{"formula": "an isolated pair of neutral La and W atoms", "case": "lowest electronic state found, relative to the separate atoms", "xc": "scalar-relativistic Hartree-Fock", "remark": "not checked against measurements; lacks spin-orbit coupling, which matters here", "pair interaction energy at an interatomic distance of 1.8 Å [eV]": 9.469, "pair interaction energy at an interatomic distance of 2 Å [eV]": 3.886, "pair interaction energy at an interatomic distance of 2.2 Å [eV]": 1.825}